Simulation summary

Rb<sub>2</sub>PoI<sub>6</sub> (I4/m, #87) by r2SCAN meta-GGA -> electronic part of the relative permittivity at the r²SCAN level 4.93
Cu<sub>3</sub>TlS<sub>2</sub> (P6<sub>3</sub>/mmc, #194) by r2SCAN meta-GGA -> electronic part of the relative permittivity at the r²SCAN level 6.24
RbF·H<sub>2</sub>O (Cmce, #64) by r2SCAN meta-GGA -> electronic part of the relative permittivity at the r²SCAN level 2.08
AgBa<sub>2</sub>O<sub>2</sub>Cl (R-3m, #166) by r2SCAN meta-GGA -> electronic part of the relative permittivity at the r²SCAN level 3.53